Simulation summary

OH-terminated α-cristobalite SiO2(101) bearing 4.9 single Si–OH groups per square nanometer, O atom (in C6H15O6Si; bonded to 2 O) of the adsorbed product of the step O-Si(OEt)3* + O3 → O-Si(OEt)2(OCHMe-OOOH)* (earlier: Si(OEt)4 binds at O-H and loses OEt as EtOH), coverage 0.61 per nm²
functional: r²SCAN ΔSCF on r²SCAN+rVV10 geometries
remark: its lab check passed, but had no case like this; the product may have lower forms; less sure, as electrons probably drifted into a level that the hole pulls down
O 1s core ionization energy (relative to the vacuum level of the surface with no adsorbate, calibrated using one experimental peak): 540.98 eV
O 1s binding energy shift relative to the substrate peak: 3.01 eV
core-hole screening contribution to the O 1s BE shift relative to the substrate signal: -0.34 eV

hydroxylated α-Al2O3(0001), with 15.3 bridging OH per nm², surface O atom (bonded to H and 2 Al, and to Ti of the adsorbate; level with the adsorbate-free surface's top heavy atom) beside the adsorbed product of the step O-H* + O-TiCl3* → (O)2TiCl2* + HCl (earlier: TiCl4 binds at O-H and loses Cl as HCl), coverage 0.73 per nm²
functional: r²SCAN ΔSCF on r²SCAN+rVV10 geometries
remark: its lab check passed, but had no case like this; the product may have lower forms
O 1s core ionization energy (relative to the vacuum level of the surface with no adsorbate, calibrated using one experimental peak): 536.25 eV
O 1s binding energy shift relative to the substrate peak: 2.01 eV
O 1s initial-state shift vs. the substrate line: 1.67 eV
core-hole screening contribution to the O 1s BE shift relative to the substrate signal: 0.34 eV

fluorinated monoclinic HfO2(001), with 7.6 bridging F per nm², O atom (bonded to Ru; one of 3 alike) of intact adsorbed RuO4, coverage 0.95 per nm²
functional: PBEsol ΔSCF on r²SCAN+rVV10 geometries
remark: its lab check passed, but had no case like this; one of several forms of this termination; the surface is metastable, as it has a lower form; less sure, as electrons probably drifted into a level that the hole pulls down
O 1s core ionization energy (relative to the vacuum level of the surface with no adsorbate, calibrated using one experimental peak): 538.16 eV
O 1s binding energy shift relative to the substrate peak: 1.64 eV